## ordered Sn0.5Ge0.5O2 (I-4m2, No. 119), (001)-plane biaxial strain: +1%
PET-OMAD-S (machine-learned potential) results
energy relative to the unstrained structure: 1.774 meV/atom
direction-averaged in-plane stress σ_ip (positive for tension): 2.314 GPa

## Ag1 Cd2 Ga1 Te4 (I-42m, No. 121), (001)-plane biaxial strain: -0.5%
MS1 results
energy relative to the unstrained structure: 0.363 meV/atom
direction-averaged in-plane stress σ_ip (positive for tension): -0.254 GPa

## anatase TiO2 (I41/amd), -1.6% biaxial strain in the (001) plane
GFN1-xTB (tight binding) results
energy relative to the unstrained structure: 3.596 meV/atom
direction-averaged in-plane stress σ_ip (positive for tension): -3.499 GPa

## Ba2 Ca6 La3 Sr1 (I4mm, No. 107), ε_biax = +3% in the (110) plane, all other strains zero
CHGNet 0.3.0 (machine-learned potential) results
energy relative to the unstrained structure: 8.041 meV/atom
direction-averaged in-plane stress σ_ip (positive for tension): 0.921 GPa